Simulation summary

crystal & symmetry & system & functional & remark & volume per atom [Å^3/atom] \\
\hline
MgZrF$_6$ (magnesium zirconium fluoride) & #123 & under biaxial strain of +1.6% in the (001) plane & HSE06 & - & 17.3 \\
Ca$_4$FeNi$_2$C$_5$ (calcium iron nickel carbide) & #12 & under biaxial strain of +3% in the (001) plane & HSE06 & not the ground state; doubtful & 16.6 \\